First-principles data

When Pb2HfNbO6 (I4mm) is calculated with HSE12s+SOC (remark: doubtful: it includes the strain energy of another functional's geometry), the energy relative to the P4/mmm structure is -8.70 meV/atom.
When cubic Ba₂SnTiO₆ (Fm3̄m) is calculated with LDA, the energy relative to the P4/mmm structure is -9.45 meV/atom.
When cubic MgY₂Ag (Fm3̄m) is calculated with AM05 (remark: doubtful: it includes the strain energy of another functional's geometry), the energy relative to the P4/mmm structure is 44.61 meV/atom.
When AgRu (R-3m) is calculated with LDA (remark: doubtful: it includes the strain energy of another functional's geometry), the energy relative to the P4/mmm structure is -106.9 meV/atom.